DFT results

Q: What does r²SCAN give for rhombohedral Sc3Se8 (R-3)?
A: The enthalpy of formation is -1.17 eV/atom.

Q: What does r2SCAN+rVV10 give for TaO2F (Pmma)?
A: The enthalpy of formation is -3.26 eV/atom.

Task: estimate the r2SCAN+rVV10 result for monoclinic K2YScSe4 (P2/m).
Answer: enthalpy of formation -1.97 eV/atom

Q: What does PBE give for tetragonal BaMg2Pt2 (I4/mmm)?
A: The enthalpy of formation is -0.77 eV/atom.

Q: What does PBE give for MgGa3 (Pm-3m)?
A: The enthalpy of formation is -0.09 eV/atom.

Task: estimate the PBEsol result for Al4Si9P3 (P-4m2).
Answer: enthalpy of formation -0.17 eV/atom

Task: estimate the r²SCAN result for orthorhombic ZnGeS2 (Pnma).
Answer: enthalpy of formation -0.58 eV/atom

Task: estimate the r²SCAN result for cubic Li2IrGe (F-43m).
Answer: enthalpy of formation -0.46 eV/atom

Task: estimate the r2SCAN+D4 result for orthorhombic PtUO4 (Immm).
Answer: enthalpy of formation -2.27 eV/atom

Task: estimate the optB86b-vdW result for hexagonal BiCl3 (P63/m).
Answer: enthalpy of formation -1.16 eV/atom
As measured, BiCl3 (phase not stated) has a formation enthalpy of -379.1 kJ/mol (298 K).

Task: estimate the r2SCAN+rVV10 result for cubic Ba2MgTeO6 (Fm-3m).
Answer: enthalpy of formation -2.61 eV/atom

Q: What does r2SCAN+rVV10 give for rhombohedral Na2Li2CaP2 (R-3m)?
A: The enthalpy of formation is -0.82 eV/atom.

Task: estimate the PBE result for tetragonal LuZn2In2 (I4/mmm).
Answer: enthalpy of formation -0.16 eV/atom

Task: estimate the r2SCAN+rVV10 result for monoclinic RbAuP (C2/m).
Answer: enthalpy of formation -0.49 eV/atom

Task: estimate the r²SCAN result for orthorhombic PrRe2B2 (Fddd).
Answer: enthalpy of formation -0.25 eV/atom

Task: estimate the r2SCAN+rVV10 result for NaBaCuO3 (Cmcm).
Answer: enthalpy of formation -1.70 eV/atom

Task: estimate the r²SCAN result for MgPb3 (Immm).
Answer: enthalpy of formation 0.01 eV/atom

Task: estimate the r2SCAN+rVV10 result for rhombohedral ZnCl2 (R3).
Answer: enthalpy of formation -1.40 eV/atom
In experiments on ZnCl2 (ZnCl2 type), the formation enthalpy is -415 kJ/mol.

Task: estimate the r²SCAN result for cubic CuZnGa (F-43m).
Answer: enthalpy of formation -0.03 eV/atom

Task: estimate the r2SCAN+D4 result for orthorhombic PTeBr9 (Ima2).
Answer: enthalpy of formation -0.38 eV/atom

Task: estimate the rev-vdW-DF2 result for hexagonal ICl2F (P6122).
Answer: enthalpy of formation -0.67 eV/atom

Task: estimate the PBE result for trigonal Li5AlB2 (P3m1).
Answer: enthalpy of formation -0.09 eV/atom

Task: estimate the r2SCAN+rVV10 result for monoclinic RbGeH3 (Cm).
Answer: enthalpy of formation -0.18 eV/atom

Q: What does r²SCAN give for LaRuP (I41md)?
A: The enthalpy of formation is -1.06 eV/atom.

Task: estimate the r2SCAN+rVV10 result for orthorhombic SnIF (Pnma).
Answer: enthalpy of formation -1.48 eV/atom

Task: estimate the r²SCAN result for monoclinic RbVB2O6 (P21/c).
Answer: enthalpy of formation -2.51 eV/atom

Q: What does PBEsol give for rhombohedral As3P (R3m)?
A: The enthalpy of formation is 0.02 eV/atom.

Task: estimate the r2SCAN+rVV10 result for BiPtSe (P3m1).
Answer: enthalpy of formation -0.33 eV/atom

Q: What does r2SCAN+rVV10 give for hexagonal K2BaPb (P63/mmc)?
A: The enthalpy of formation is -0.31 eV/atom.

Q: What does r2SCAN+rVV10 give for KNa2PO4 (P-1)?
A: The enthalpy of formation is -2.41 eV/atom.

Task: estimate the r²SCAN result for trigonal RbAgBi2O4 (P-3m1).
Answer: enthalpy of formation -1.03 eV/atom

Q: What does r²SCAN give for TlAs (R-3m)?
A: The enthalpy of formation is 0.03 eV/atom.